Calculated properties

| crystal | case | theory | remark | P–Se distance to the 4 nearest Se neighbors [Å] |
|---|---|---|---|---|
| cubic zinc selenide | point defect P_Zn, q = +1 | HSE06 | from a small supercell, whose images affect the defect strongly | 2.51 |